DFT results

Formula & Symmetry & Method & CIELAB lightness & CIELAB a* (+ red, − green) & Color parameter b* & C* \\
\hline
AsErPt & P6$_3$/mmc & DFT-r2SCAN & 71 & 3 & 2 & 4 \\